r2SCAN+D3(BJ) run on monoclinic NbMoSe4 (Cm) (remark: doubtful) finished: N(E) within ~0.4 eV of EF = 0.458 states/eV per atom
r2SCAN run on IrPdGe (P4/nmm), Au substituting for Pd, 1 in 8 finished: N(E) within ~0.4 eV of EF = 0.571 states/eV per atom
r2SCAN run on cubic Li3TlSe3 (Pm-3m) (remark: doubtful) finished: N(E) within ~0.4 eV of EF = 0.217 states/eV per atom
optB86b-vdW run on Mn3Co3Si2 (R-3m) finished: N(E) within ~0.4 eV of EF = 1.100 states/eV per atom, DOS spin polarization near EF = -4.30 %, maximum local spin moment = 2.723 μB
PBE run on cubic CoSe2 (Pa-3), Cl substituting for Se, 12.5% Cl finished: N(E) within ~0.4 eV of EF = 0.625 states/eV per atom, DOS spin polarization near EF = 7.91 %, total spin moment ms of the cell = 2.825 μB, maximum local spin moment = 0.701 μB
PBE run on Cu (Fm-3m) finished: N(E) within ~0.4 eV of EF = 0.281 states/eV per atom
PBEsol run on tetragonal CoNiSi4 (P4/mmm) finished: N(E) within ~0.4 eV of EF = 0.191 states/eV per atom
r2SCAN run on trigonal TiNb3Al2C2 (P3m1) finished: N(E) within ~0.4 eV of EF = 0.348 states/eV per atom
LDA run on monoclinic HfTiSi2 (P21/m), Sc_Hf, 25% Sc-doped, at a (001) biaxial strain of -0.8% (ordered structure's axes) finished: N(E) within ~0.4 eV of EF = 0.403 states/eV per atom
r2SCAN run on tetragonal AgCoAl (I4mm), neutral V_Co, periodic cell with 27 atoms finished: N(E) within ~0.4 eV of EF = 0.549 states/eV per atom
WC run on cubic Li2AuCd (Fm-3m), Hg_Au, 12.5% Hg doping finished: N(E) within ~0.4 eV of EF = 0.286 states/eV per atom
PBE run on trigonal Hf2TiNb3N6 (P3m1) finished: N(E) within ~0.4 eV of EF = 0.326 states/eV per atom
LAK run on LaVGe3 (P63/mmc), Ba substituting for La, 1 in 6 finished: N(E) within ~0.4 eV of EF = 0.412 states/eV per atom
LDA run on C15 NbCr2 (Fd-3m), Mn_Cr, 1-in-16 replacement (remark: doubtful) finished: N(E) within ~0.4 eV of EF = 1.126 states/eV per atom
PBEsol run on tetragonal Ni2Cu2N (P4/mmm), Al_Cu, 8.33% Al doping (remark: doubtful) finished: N(E) within ~0.4 eV of EF = 0.571 states/eV per atom
r2SCAN run on orthorhombic CoBi3 (Pnma) finished: N(E) within ~0.4 eV of EF = 0.579 states/eV per atom
r2SCAN run on tetragonal VIr3 (I4/mmm), Au_Ir (site 2 of 2), 1-in-24 replacement finished: N(E) within ~0.4 eV of EF = 0.718 states/eV per atom
LAK run on hexagonal ZrMoS4 (P-6m2), Se_S (next to 3 Mo), 1-in-16 replacement (remark: doubtful) finished: N(E) within ~0.4 eV of EF = 0.157 states/eV per atom
PBE+D3(BJ) run on trigonal NbWSe2Te2 (P3m1), Mo_W, 1-in-4 replacement (remark: doubtful) finished: N(E) within ~0.4 eV of EF = 0.459 states/eV per atom
PBEsol run on trigonal TaNbN2 (P321) finished: N(E) within ~0.4 eV of EF = 0.127 states/eV per atom
RPBE run on orthorhombic NbMoN2 (Pmm2) finished: N(E) within ~0.4 eV of EF = 0.399 states/eV per atom
r2SCAN run on TiTaRu2 (P4/mmm) finished: N(E) within ~0.4 eV of EF = 0.934 states/eV per atom
r2SCAN+SOC run on monoclinic LiAgNb2Te6 (C2/m) finished: N(E) within ~0.4 eV of EF = 0.228 states/eV per atom
LDA (VWN) run on cubic Hf4Ni7Ge6 (Im-3m) finished: N(E) within ~0.4 eV of EF = 0.738 states/eV per atom